At the r2SCAN level, a neutral C vacancy in TaNbCN in Pmm2 (32-atom cell) shows a density of electronic states g(E) within roughly 0.4 eV on either side of the Fermi level of 0.453 states/eV per atom.
At the PW91 level, orthorhombic BaSi6 in Cmcm shows a density of electronic states g(E) within roughly 0.4 eV on either side of the Fermi level of 0.315 states/eV per atom.
At the LDA level, a neutral selenium monovacancy in 1T-titanium diselenide (supercell of 27 atoms) shows a density of electronic states g(E) within roughly 0.4 eV on either side of the Fermi level of 0.410 states/eV per atom.
According to PBE, a neutral germanium antisite on the silicon site in tetragonal WGeSi in I4mm (supercell of 27 atoms) has a density of electronic states g(E) within roughly 0.4 eV on either side of the Fermi level of 0.205 states/eV per atom.
At the PBE level, trigonal niobium digermanide in P3_212 (remark: doubtful: the average over energy may be far from the value at the Fermi level itself, and can even change the other way) shows a density of electronic states g(E) within roughly 0.4 eV on either side of the Fermi level of 0.365 states/eV per atom.
According to r2SCAN+D3(BJ), As substituting for Se in TaWS3Se in P3m1 (1 in 4) has a density of electronic states g(E) within roughly 0.4 eV on either side of the Fermi level of 0.497 states/eV per atom.
At the PBE level, tetragonal LaCu2Si2 in I4/mmm shows a density of electronic states g(E) within roughly 0.4 eV on either side of the Fermi level of 0.281 states/eV per atom.
At the PBEsol level, a neutral nitrogen monovacancy (next to 1 Hf and 5 Ti) in orthorhombic ordered Hf0.25Ti0.75N in Cmmm (supercell of 32 atoms) shows a density of electronic states g(E) within roughly 0.4 eV on either side of the Fermi level of 0.398 states/eV per atom.